Computed values

Calculations on Y4C5 (space group Pbam) with r2SCAN+rVV10 yield a ρ_calc of 4.81 g cm⁻³, a signed distance to the hull of all other phases (positive above) of 3 meV per atom, an E_coh of 6.70 eV per atom and a N(EF) of 0.35 per eV per atom.
Calculations on the P63/mmc Be(0001)/P31c Si3N4(10-10) interface with r2SCAN+rVV10 (remark: this method failed a lab check: work of separation) yield a work of separation per unit area of 2.01 J m⁻².
With r2SCAN+rVV10, we obtain for the P63/mmc Ta3AlC2(0001)/R-3m KLaTe2(0001) interface (remark: this method failed a lab check: work of separation) a work of separation per unit area of 0.326 J m⁻².
With r2SCAN+rVV10 with HSE06 band edges, we obtain for Fm-3m K2Pt(110) on Ia-3 Dy2O3(110) (remark: 4f levels left out) a barrier height for holes going from K2Pt to Dy2O3 of 2.01 eV and a barrier height for electrons going from Dy2O3 to K2Pt of -1.66 eV.